Pr3Si2S8Cl in C2/c by the study of doping limits (r2SCAN+rVV10, against HSE06's band edges) -> n-type Fermi-level pinning position below the conduction band edge 0.80 eV, p-type doping limit relative to the valence band maximum 0.80 eV
PbGe7O16 in Immm by r2SCAN -> shear modulus μ 122 GPa, Young's modulus of elasticity 310 GPa
HfY2O5 in Cmcm by r2SCAN -> ΔHf -3.82 eV/atom
In2Si2O7 in C2/m, (110) surface by r2SCAN -> E_surf 1.00 J m⁻²
Ba4O3H2 in Cmce by r2SCAN -> crystal elongation from the Wulff construction 1.1, particle flatness (Wulff model) 1.072, percentage of total facet area from the dominant form in the equilibrium morphology 33 %, mean specific surface energy of the Wulff polyhedron 0.48 J m⁻², E_f of a 5 nm nanoparticle -1.938 eV/atom, sphericity of the Wulff shape 0.92
Li4Ag4Au in I4/mmm by r2SCAN -> ΔHf -0.23 eV/atom
CdBeSi2N4 in I-4 by r2SCAN -> cell volume per atom 10.1 Å³/atom
SnNi2Sc2 in P4/mbm by r2SCAN+rVV10 -> crystallographic density Dx 6.51 g/cm³, signed distance to the hull of all other phases (positive above) 11 meV atom⁻¹, cohesive energy of the solid 4.95 eV/atom, electronic density of states at the Fermi level N(EF) 0.70 per eV per atom